Simulation summary

[DFT (r2SCAN)] Nb4Co3 (P6/mmm): ρ_calc = 9.028 g/cm3, avg. NN distance rNN = 2.541 angstrom, lattice parameter a = 4.890 angstrom, c-axis lattice parameter = 4.872 angstrom, avg. distance from Nb to its 14 NNs = 2.874 angstrom
[PET-OMat-S (machine-learned potential)] Ti₂MoRu (P4/mmm), neutral vacancy on the Ti sublattice (V_{Ti}), 32-atom cell, from the pure elements: E_form = 3.71 eV
[hybrid DFT (HSE06)] Ta₅WC₆ (110) surface (C2/m), 8.9 Å film (remark: doubtful: it includes the strain energy of another functional's geometry): surface energy γ = 2.49 J/m²
[hybrid DFT (HSE06)] Fe3CoPt4 (P4/mmm), (110) surface, 3.8 Å film: calculated band-gap energy = 0.00 eV
[optPBE-vdW] TaVCrC2 (R3m), (11-20) surface, 8.9 Å film: DOS near EF (about ±0.2 eV) = 0.744 states/eV per atom, spin polarization near EF = -3.34 %, largest local spin magnetic moment μ_spin = 1.198 μ_B
[PBEsol+DMFT] Zn₂Cr₃GaSe₈ (R-3m) (remark: not the ground state): largest long-lived d-shell local moment in the paramagnetic state = 3.232 μ_B, largest instantaneous d-electron local moment = 3.431 μ_B
[SevenNet-l3i5 (machine-learned potential)] Cr3Si-type Nb₃Al, Cd-for-Nb substitution (Cd_{Nb}), 1 in 24: energy of substitution = 1.02 eV
[GW (G0W0@r2SCAN)] Sr4NiPd3Se8 (C2/m): calculated band-gap energy = 0.55 eV
[DFT (r2SCAN)] MgSc₄ZnO₈ (R3m), In-for-Zn substitution (In_{Zn}), 1 in 4: energy of substitution = 1.67 eV
[DFT (LDA)] MgLa₂Cu₄Si₃ (P-4m2), In-for-Mg substitution (In_{Mg}), 1 in 4 (remark: doubtful: it includes the strain energy of another functional's geometry): energy of substitution = -0.45 eV
[DFT (PBEsol)] ordered Ta₀.₅Nb₀.₅Co (010) surface (P2₁/m), 3.9 Å film: WF = 4.59 eV
[DFT (PBEsol)] ordered Sn₀.₅Ge₀.₅ (R3m), neutral Ge self-interstitial (Geᵢ), 32-atom cell, Sn-rich: E_form = 1.90 eV
[hybrid DFT (HSE06)] CsRbHCl (R3m), (11-20) surface, 4.5 Å film: calculated minimum direct energy gap = 3.711 eV
[DFT (r2SCAN)] Ti₃In₃Al₂ (10-10) surface (P-62m), 6.4 Å film: WF = 3.83 eV
[HISS] RhCo, slab model of the (110) surface, about 9 Å thick ({100} on the underlying cubic axes), with Al for the outermost Co: calculated band-gap energy = 0.00 eV
[r2SCAN+rVV10] CaAgSeCl (R-3m), Cd substituting for Ag, 1 in 8 (remark: doubtful: the moment doesn't fit the electron count, so bands are partly filled on this k-mesh): total spin moment ms of the cell = 0.778 μ_B, largest local spin magnetic moment μ_spin = 0.142 μ_B